DFT results

HgGa2Se3Te (P1, triclinic), neutral Se-on-Hg antisite (Se_Hg), simulation box of 35 atoms by LDA → computed maximum gap around the Fermi energy 0.710 eV, computed HOMO-LUMO gap 0.710 eV
La2PtAuZn4 (Amm2, orthorhombic), Co atom occupying a Pt lattice site (Co_Pt), 1-in-4 replacement by PBEsol → energy of substitution 1.96 eV
CoPtCu2 (P4mm, tetragonal), (110) surface plane, film thickness 5.6 Å by HISS → computed energy gap 0.00 eV
VWMo2Si8 (Cmm2), (010) surface, 7.8 Å film by HSE06 → electronic density of states near the Fermi level (within about 0.2 eV) 0.350 states/eV per atom
YCoRuGe2 (I-4m2, tetragonal), As atom occupying a Ge lattice site (As_Ge), dopant: As, 25% by HSE06 → electronic density of states near the Fermi level (within about 0.4 eV) 0.269 states/eV per atom
PdNiCu4 (P4/mmm, tetragonal), (101) surface plane, film thickness 10.2 Å by HSE06 → workfunction 4.50 eV
Cs3Rb2I5 (C2/m, monoclinic) by r²SCAN → computed energy gap 4.44 eV
Cd2Zn4S2TeSe3 (Cm, monoclinic) by HSE06 → mean atomic volume 24.8 Å³/atom
Sc4Te3SeCl4 (Fmm2, orthorhombic) by CAM-B3LYP → computed energy gap 4.03 eV
Al15SiP12As4 (Imm2, orthorhombic) by LAK (remark: doubtful) → maximum site-projected spin moment 0.063 μB
Ir3Si (I4/mcm, tetragonal), (101) surface plane, film thickness 6.6 Å by r²SCAN → surface energy 2.41 J/m^2
SrFe2In3 (Cmcm, orthorhombic), Ru atom occupying a Fe lattice site (Ru_Fe), 1-in-8 replacement by r²SCAN (remark: not the ground state) → unit-cell edge length a 11.09 Å, b-axis lattice constant 9.036 Å, unit-cell edge length c 5.467 Å, average distance from the dopant site to its 8 nearest neighbors 2.750 Å, atomic volume change ΔΩ/Ω0 0.070 %
TaPt2S3Se3 (P3m1, trigonal), neutral S-on-Se antisite (S_Se) (site 2 of 3), 36-atom simulation cell, with respect to the elemental phases by SevenNet-0 (machine-learned potential) (remark: doubtful: it includes the strain energy of another functional's geometry) → formation energy E_f -0.33 eV
Rb4KF5 (I4/m, tetragonal) by rev-vdW-DF2 → conduction-band effective mass 0.47 m_0
Y6Rh5Ga (Immm, orthorhombic), (001) surface plane, film thickness 14.5 Å by HSE06 (remark: doubtful) → electronic density of states near the Fermi level (within about 0.2 eV) 0.552 states/eV per atom
K2CdGeSe4 (I-4, tetragonal), (100) surface plane, film thickness 7.5 Å by r²SCAN → ionisation energy 5.59 eV
Mg8In3 (C2/m, monoclinic), (100) surface plane, film thickness 4.8 Å by TM → workfunction 3.68 eV
Zr7TiN8 (P4/mmm, tetragonal), neutral N vacancy (V_N) (site 3 of 4), 32-atom simulation cell, with respect to the elemental phases by OFR2 (remark: doubtful: it includes the strain energy of another functional's geometry) → formation energy E_f 3.39 eV
CoNi2Al4 (C2/m, monoclinic), (100) surface plane, film thickness 4.4 Å by r²SCAN → mean NN distance 2.384 Å, film thickness t from the outermost nuclear positions 3.331 Å, minimum nearest-neighbour distance 2.339 Å
In5Ga3TeSe7 (Pm, monoclinic), neutral Ga-on-Se antisite (Ga_Se) (site 4 of 7), 32-atom simulation cell, with respect to the elemental phases by HSE06+D3(BJ) (remark: doubtful: it includes the strain energy of another functional's geometry) → formation energy E_f 3.37 eV
Rh3Si (I4/mcm, tetragonal), (101) surface plane, film thickness 10.8 Å by HSE06 → computed energy gap 0.00 eV
LiAuH2 (R-3m, rhombohedral), (11-20) surface plane, film thickness 11.0 Å by HSE06 → film thickness t from the outermost nuclear positions 9.884 Å, minimum nearest-neighbour distance 1.644 Å
Mg2Ir3Zn6 (C2/m, monoclinic), (001) surface plane, film thickness 9.5 Å by optB86b-vdW → electronic density of states near the Fermi level (within about 0.2 eV) 0.380 states/eV per atom
MoRuGe4 (P2_1/m, monoclinic), (010) surface plane, film thickness 7.0 Å by vdW-DF-C09 → electronic density of states near the Fermi level (within about 0.2 eV) 0.399 states/eV per atom
Sc2SbAsS6 (Pm) by PET-MAD-S 1.6+D3(BJ) (machine-learned potential) → mean atomic volume 22.3 Å³/atom
HfTaRu2 (Fm-3m) by HSE06 → electronic density of states near the Fermi level (within about 0.4 eV) 0.683 states/eV per atom
HgMg2S2Se (Cm, monoclinic) by GLLB-SC → direction-averaged hole mass mh (harmonic mean) 0.394 m_0
ScHf2TaC4 (P2/m, monoclinic) by r2SCAN+rVV10 → electronic density of states near the Fermi level (within about 0.4 eV) 0.139 states/eV per atom
SrPd2Si2 (I4/mmm, tetragonal), (100) surface plane, film thickness 6.4 Å by r2SCAN+SOC (remark: doubtful: it includes the strain energy of another functional's geometry) → surface energy 1.06 J/m^2
In5AlAs5Sb (P3m1, trigonal), neutral As vacancy (V_As) (site 5 of 5), 36-atom simulation cell, with respect to the elemental phases by LDA (remark: doubtful: it includes the strain energy of another functional's geometry) → formation energy E_f 2.83 eV
Pb2AlTaO6 (Fm-3m, cubic), neutral O self-interstitial (O_i), simulation box of 30 atoms by BEEF-vdW → computed maximum gap around the Fermi energy 2.720 eV, computed HOMO-LUMO gap 2.720 eV
InSnVBr6 (P312), Cd substituting for In, 1 in 6 by r²SCAN → total spin moment per cell 13 μB, maximum site-projected spin moment 2.309 μB